First-principles data

When FeTa3(PO4)6 (R3) is calculated with r2SCAN+U, the electron density of states mass is 22 m_e, the effective density of conduction states at 300 K is 2.6e+21 per cm³, the distance to the next conduction band of its spin is 0.00 eV, the distance to the conduction bottom of the other spin is 0.86 eV, the hole mass is 10 m_e and the hole density of states mass is 12 m_e.
When CaCl2 (Pbca) is calculated with r2SCAN, the electron density of states mass is 5.6 m_e, the effective density of conduction states at 300 K is 3.4e+20 per cm³, the distance to the next conduction band is 0.00 eV, the hole mass is 6.8 m_e, the hole density of states mass is 12 m_e and the effective density of valence states at 300 K is 1e+21 per cm³.
When C11H9ClO4 (P2_1, monoclinic) is calculated with r2SCAN+rVV10, the electron density of states mass is 8.9 m_e, the effective density of conduction states at 300 K is 6.7e+20 per cm³, the distance to the next conduction band is 0.00 eV, the hole mass is 6.8 m_e, the hole density of states mass is 6.5 m_e and the effective density of valence states at 300 K is 4.2e+20 per cm³.
When BBaBiO4 (C2/m, monoclinic) is calculated with r2SCAN, the electron density of states mass is 0.91 m_e, the effective density of conduction states at 300 K is 2.2e+19 per cm³, the distance to the next conduction band is 1.17 eV, the hole mass is 4.8 m_e, the hole density of states mass is 9.9 m_e and the effective density of valence states at 300 K is 7.8e+20 per cm³.
We ran r2SCAN+U on ClO2SbV (P2_1/m, monoclinic) and found that its electron density of states mass is 1.3 m_e, its effective density of conduction states at 300 K is 3.9e+19 per cm³, its distance to the next conduction band of its spin is 1.21 eV, its hole mass is 2.9 m_e, its hole density of states mass is 5.9 m_e and its effective density of valence states at 300 K is 3.6e+20 per cm³.
When C14H24Si2 (C2/m) is calculated with r2SCAN+rVV10, the electron density of states mass is 6.5 m_e, the effective density of conduction states at 300 K is 4.1e+20 per cm³, the distance to the next conduction band is 0.14 eV, the hole mass is 3.5 m_e, the hole density of states mass is 6.8 m_e and the effective density of valence states at 300 K is 4.5e+20 per cm³.
We ran r2SCAN+rVV10 on Ba2STe (Pmmn, orthorhombic) and found that its electron density of states mass is 0.84 m_e, its effective density of conduction states at 300 K is 1.9e+19 per cm³, its distance to the next conduction band is 0.00 eV, its hole mass is 0.70 m_e, its hole density of states mass is 0.89 m_e and its effective density of valence states at 300 K is 2.1e+19 per cm³.
When lithium manganese scandium fluoride (LiMnScF6) (P-31c, trigonal) is calculated with r2SCAN+U, the electron density of states mass is 18 m_e, the effective density of conduction states at 300 K is 1.9e+21 per cm³, the distance to the next conduction band of its spin is 0.01 eV, the hole density of states mass is 32 m_e, the effective density of valence states at 300 K is 4.5e+21 per cm³ and the distance to the next valence band of its spin is 0.00 eV.
When GeK2S4U (P2/m, monoclinic) is calculated with r2SCAN+rVV10, the electron density of states mass is 5.2 m_e, the effective density of conduction states at 300 K is 3e+20 per cm³, the distance to the next conduction band of its spin is 0.04 eV, the hole mass is 1.9 m_e, the hole density of states mass is 5.0 m_e and the effective density of valence states at 300 K is 2.8e+20 per cm³.
We ran r2SCAN+rVV10 on P2S6U (P4_2/m, tetragonal) and found that its electron density of states mass is 4.4 m_e, its effective density of conduction states at 300 K is 2.3e+20 per cm³, its distance to the next conduction band of its spin is 0.00 eV, its distance to the conduction bottom of the other spin is 0.92 eV, its hole mass is 4.7 m_e and its hole density of states mass is 2.8 m_e.
We ran r2SCAN+U on magnesium iron chromium oxide (MgFeCrO4) (P4_122, tetragonal) and found that its electron density of states mass is 7.0 m_e, its effective density of conduction states at 300 K is 4.6e+20 per cm³, its distance to the next conduction band of its spin is 0.00 eV, its distance to the conduction bottom of the other spin is 1.70 eV, its hole mass is 3.4 m_e and its hole density of states mass is 2.6 m_e.
When ClH12N7P2 (P-1, triclinic) is calculated with r2SCAN+rVV10, the electron density of states mass is 0.49 m_e, the effective density of conduction states at 300 K is 8.7e+18 per cm³, the distance to the next conduction band is 1.21 eV, the hole mass is 4.3 m_e, the hole density of states mass is 5.9 m_e and the effective density of valence states at 300 K is 3.6e+20 per cm³.
We ran r2SCAN+U+rVV10 on calcium iron bromide (CaFe2Br8) (C2/m, monoclinic) and found that its electron density of states mass is 10 m_e, its effective density of conduction states at 300 K is 8e+20 per cm³, its distance to the next conduction band of its spin is 0.00 eV, its hole mass is 4.5 m_e, its hole density of states mass is 5.5 m_e and its effective density of valence states at 300 K is 3.2e+20 per cm³.
We ran r2SCAN on sodium cadmium osmium oxide (Na3Cd2OsO6) (C2/m, monoclinic) and found that its electron density of states mass is 5.6 m_e, its effective density of conduction states at 300 K is 3.3e+20 per cm³, its distance to the next conduction band of its spin is 0.16 eV, its hole mass is 3.6 m_e, its hole density of states mass is 7.5 m_e and its effective density of valence states at 300 K is 5.2e+20 per cm³.
When Ba3Co(CN)3 (P63/m) is calculated with r2SCAN, the electron density of states mass is 1.0 m_e, the effective density of conduction states at 300 K is 2.6e+19 per cm³, the distance to the next conduction band is 0.48 eV, the hole mass is 1.7 m_e, the hole density of states mass is 5.1 m_e and the effective density of valence states at 300 K is 2.9e+20 per cm³.
We ran r2SCAN on sodium lithium niobium selenide (NaLiNb2Se4) (P-3m1, trigonal) and found that its electron density of states mass is 2.1 m_e, its effective density of conduction states at 300 K is 7.6e+19 per cm³, its distance to the next conduction band is 0.52 eV, its hole mass is 0.70 m_e, its hole density of states mass is 0.69 m_e and its effective density of valence states at 300 K is 1.4e+19 per cm³.
When H8IN4P (P4/nbm, tetragonal) is calculated with r2SCAN+rVV10, the electron density of states mass is 0.41 m_e, the effective density of conduction states at 300 K is 6.7e+18 per cm³, the distance to the next conduction band is 1.22 eV, the hole mass is 1.7 m_e, the hole density of states mass is 2.8 m_e and the effective density of valence states at 300 K is 1.2e+20 per cm³.
We ran r2SCAN+rVV10 on C6H16Cl2P2Sn (P-1, triclinic) and found that its electron density of states mass is 2.3 m_e, its effective density of conduction states at 300 K is 9e+19 per cm³, its distance to the next conduction band is 0.08 eV, its hole mass is 4.0 m_e, its hole density of states mass is 5.5 m_e and its effective density of valence states at 300 K is 3.3e+20 per cm³.
When CsSrRhF6 (Imma) is calculated with r2SCAN, the electron density of states mass is 3.1 m_e, the effective density of conduction states at 300 K is 1.4e+20 per cm³, the distance to the next conduction band is 1.21 eV, the hole density of states mass is 36 m_e, the effective density of valence states at 300 K is 5.5e+21 per cm³ and the distance to the next valence band is 0.00 eV.
When B3CdKO6 (C2/c, monoclinic) is calculated with r2SCAN, the electron density of states mass is 0.60 m_e, the effective density of conduction states at 300 K is 1.2e+19 per cm³, the distance to the next conduction band is 1.16 eV, the hole mass is 3.2 m_e, the hole density of states mass is 5.8 m_e and the effective density of valence states at 300 K is 3.5e+20 per cm³.
When cesium potassium uranium sulfide (Cs2KUS4) (P2/m, monoclinic) is calculated with r2SCAN+rVV10, the electron density of states mass is 18 m_e, the effective density of conduction states at 300 K is 1.9e+21 per cm³, the distance to the next conduction band of its spin is 0.00 eV, the hole density of states mass is 26 m_e, the effective density of valence states at 300 K is 3.3e+21 per cm³ and the distance to the next valence band of its spin is 0.16 eV.
When silver copper hafnium selenide (AgCuHfSe3) (Cmcm, orthorhombic) is calculated with r2SCAN, the electron density of states mass is 0.64 m_e, the effective density of conduction states at 300 K is 1.3e+19 per cm³, the distance to the next conduction band is 0.01 eV, the hole mass is 0.52 m_e, the hole density of states mass is 1.6 m_e and the effective density of valence states at 300 K is 5.2e+19 per cm³.
We ran r2SCAN+rVV10 on Br4F2HfRb2 (C2/m, monoclinic) and found that its electron density of states mass is 4.2 m_e, its effective density of conduction states at 300 K is 2.1e+20 per cm³, its distance to the next conduction band is 1.12 eV, its hole mass is 1.7 m_e, its hole density of states mass is 1.9 m_e and its effective density of valence states at 300 K is 6.8e+19 per cm³.
When Ca4O19P6 (P-1, triclinic) is calculated with r2SCAN, the electron density of states mass is 0.53 m_e, the effective density of conduction states at 300 K is 9.6e+18 per cm³, the distance to the next conduction band is 0.89 eV, the hole mass is 43 m_e, the hole density of states mass is 16 m_e and the effective density of valence states at 300 K is 1.6e+21 per cm³.